PBEsol run on Mn3Ga [Pm-3m] finished: ΔHf = 0.02 eV atom⁻¹
TASK run on HfGeN2O [Cc] finished: effective mass of electrons = 2.07 m₀
r2SCAN run on Nb6Pd7 [R-3m] finished: a = 5.189 Å, c lattice constant = 27.38 Å, crystal density = 10.16 g/cm3, mean distance to the closest neighbouring atom = 2.660 Å
PBEsol run on SrB2PbO6 [R-3], +1.5% biaxial strain in the (0001) plane finished: computed Eg^dir = 2.623 eV
LDA run on cesium strontium antimonide CsSrSb [P6_3/mmc] (remark: without LO-TO splitting) finished: highest Γ-point phonon frequency = 116 cm⁻¹
v2-sregTM run on MnPd5As [P4/mmm] (remark: not the ground state) finished: DOS within ~0.4 eV of EF = 0.385 states/eV per atom, maximum local spin moment = 4.043 Bohr magnetons
PBEsol run on intermetallic NbW6Mo [P4/mmm] finished: mean atomic volume = 15.8 Å³ per atom
PBEsol+DMFT run on intermetallic AgNi2Sn4 [R-3m] finished: max. long-lived d moment (PM state) = 0.034 Bohr magnetons, largest instantaneous d-electron local moment = 0.950 Bohr magnetons, quasiparticle mass enhancement factor m*/mb = 1.109
PBEsol run on potassium cadmium chloride K2CdCl4 [C2/m] finished: a = 12.86 Å, unit-cell edge length b = 4.003 Å, c lattice constant = 8.194 Å, crystal density = 2.958 g/cm3, mean distance to the closest neighbouring atom = 2.753 Å, lattice angle β of the conventional cell = 117.8 deg
r2SCAN run on cobalt platinum germanide Co6PtGe4 [P3m1], +3% (0001) biaxial strain finished: computed band-gap energy = 0.00 eV
HSE06 run on Zn4BeSe3Te2 [Imm2] finished: computed band-gap energy = 2.20 eV
BEEF-vdW run on Cd2ZnC10N4O8H14Cl4 [P-1] (remark: doubtful) finished: reciprocal of the direction-averaged inverse hole effective mass = 4.615 m₀
HSE06 run on ordered Mg0.25Hg0.5Zn0.25Te [P-4m2], +0.5% uniaxial strain parallel to [001] finished: computed band-gap energy = 1.11 eV
r2SCAN run on Cd2Pb3S3Te2 [R3m], +3% [1-100] uniaxial strain, lateral dimensions fixed finished: reciprocal of the direction-averaged inverse hole effective mass = 0.571 m₀, E(ε) − E(0) = 4.059 meV per atom, stress along the uniaxial loading direction (positive for tension) = 1.405 GPa
r²SCAN+rVV10 run on TiRuAl [Amm2], -3% uniaxial strain along [001] finished: DOS within ~0.4 eV of EF = 0.958 states/eV per atom
HSE06 run on LuHgSn2 [P4/nmm] (remark: doubtful: it includes the strain energy of another functional's geometry) finished: ΔHf = -0.37 eV atom⁻¹